DFT results

AlGaIn2O6 (space group P-6m2), under uniaxial strain of +3% in the [11-20] direction | DFT-LDA | cell volume per atom: 11 Å³/atom
Nb3Zr (space group Cmmm), ε_biax = +2.4% in the (001) plane | PET-OMat-S (machine-learned potential) | cell volume per atom: 20 Å³/atom
PtPdSi (space group F-43m) | DFT (PBEsol) | cell volume per atom: 15 Å³/atom
Ta2AuLi (space group Pmmm) | WC | cell volume per atom: 16 Å³/atom